{"compound": "BaSc(BO3)2", "space_group": "C2/c", "method": "r²SCAN", "net magnetization [μ_B/atom]": 0.1}
{"compound": "PbIr2O6", "space_group": "P-31m", "method": "r²SCAN", "net magnetization [μ_B/atom]": 0.2}
{"compound": "CoMn3(PO4)4", "space_group": "Pm", "method": "r2SCAN+U", "net magnetization [μ_B/atom]": 0.0}
{"compound": "Rb2WCl2F4", "space_group": "C2/m", "method": "r2SCAN+U", "net magnetization [μ_B/atom]": 0.0}
{"compound": "ordered Ba0.2Sr0.8", "space_group": "R-3m", "method": "r²SCAN", "net magnetization [μ_B/atom]": 0.0}
{"compound": "LiMn3S6", "space_group": "C2/m", "method": "r²SCAN", "net magnetization [μ_B/atom]": 1.0}
{"compound": "CrIrI6", "space_group": "C2", "method": "r2SCAN+U+rVV10", "net magnetization [μ_B/atom]": 0.4}
{"compound": "Nb3Co6Si2", "space_group": "Im-3m", "method": "r²SCAN", "net magnetization [μ_B/atom]": 0.2}
{"compound": "K2Cu2IrO6", "space_group": "R-3m", "method": "r²SCAN", "net magnetization [μ_B/atom]": 0.0}
{"compound": "NaEu2Te3", "space_group": "C2/c", "method": "r2SCAN+rVV10", "net magnetization [μ_B/atom]": 2.2}
{"compound": "HfZrTiIr", "space_group": "Imm2", "method": "r²SCAN", "net magnetization [μ_B/atom]": 0.0}
{"compound": "WCrB", "space_group": "Pmma", "method": "r²SCAN", "net magnetization [μ_B/atom]": 0.1}
{"compound": "NbCoAs", "space_group": "Pnma", "method": "r²SCAN", "net magnetization [μ_B/atom]": 0.3}
{"compound": "Ca2MgNpO6", "space_group": "P21/c", "method": "r2SCAN+U", "net magnetization [μ_B/atom]": 0.1}
{"compound": "YFePt6", "space_group": "P4/mmm", "method": "r²SCAN", "net magnetization [μ_B/atom]": 0.6}
{"compound": "SrLa3Mn4O12", "space_group": "Im-3m", "method": "r2SCAN+U", "net magnetization [μ_B/atom]": 0.8, "experiment": "La0.75Sr0.25MnO3 (alloy): saturation moment per atom 0.78 μB (single crystal, 4.2 K)"}
{"compound": "Sc3GaN", "space_group": "Cmcm", "method": "r²SCAN", "net magnetization [μ_B/atom]": 0.0}
{"compound": "NbCoGa", "space_group": "P63/mmc", "method": "r²SCAN", "net magnetization [μ_B/atom]": 0.0}
{"compound": "MgNpBr6", "space_group": "C2/m", "method": "r2SCAN+rVV10", "net magnetization [μ_B/atom]": 0.0}
{"compound": "Y7Pd2S2", "space_group": "Imm2", "method": "r²SCAN", "net magnetization [μ_B/atom]": 0.1}
{"compound": "Eu2VMoO8", "space_group": "I-4", "method": "r²SCAN", "net magnetization [μ_B/atom]": 1.1}
{"compound": "Sc12MgNi6", "space_group": "Im-3", "method": "r²SCAN", "net magnetization [μ_B/atom]": 0.1}
{"compound": "Ca2Co12Si7", "space_group": "P-6", "method": "r²SCAN", "net magnetization [μ_B/atom]": 0.0}
{"compound": "KBa2F6", "space_group": "Immm", "method": "r²SCAN", "net magnetization [μ_B/atom]": 0.1}